Simulation summary

crystal	space group	case	theory	remark	result
wurtzite CdSe	P63mc	interstitial Co	DFT-HSE06	-	distance between Co and its nearest neighbor Se in the +2 charge state 2.43 angstrom; distance between Co and its nearest neighbor Se in the +1 charge state 2.44 angstrom
zinc-blende ZnSe	F-43m, No. 216	Co interstitial	DD-RSH-CAM	-	distance between Co and its nearest neighbor Se in the +2 charge state 2.46 angstrom; distance between Co and its nearest neighbor Zn in the +1 charge state 2.61 angstrom
Co_Pt in free-standing monolayer 1T-PtSe2	-	-	DFT-HSE06	such sites, shapes and spins missed their lab check	shortest Co–Se interatomic distance at charge 0 2.45 angstrom; Bader partial charge on the Co atom, cell charge 0 0.73 e; total spin magnetization for charge state -1 0.0 μB; shortest Co–Se interatomic distance at charge -1 2.41 angstrom; Bader partial charge on the Co atom, cell charge -1 0.62 e
α-germanium selenide	-	Co on the Ge site	DFT-HSE06	this charge state isn't settled	distance between Co and its nearest neighbor Se in the 0 charge state 2.45 angstrom; Co displacement from the ideal lattice site, charge state 0 0.67 angstrom
monoclinic arsenic selenide	C2/m, No. 12	Co on the As site, 4i lattice site, nearest-neighbour shell of 6 Se atoms, mean separation 2.68 Å	r2SCAN+rVV10	this charge state isn't settled	distance between Co and its nearest neighbor Se in the 0 charge state 2.39 angstrom; Co displacement from the ideal lattice site, charge state 0 0.17 angstrom; distance between Co and its nearest neighbor Se in the -1 charge state 2.53 angstrom; Co displacement from the ideal lattice site, charge state -1 0.11 angstrom; distance between Co and its nearest neighbor Se in the -3 charge state 2.49 angstrom; Co displacement from the ideal lattice site, charge state -3 0.27 angstrom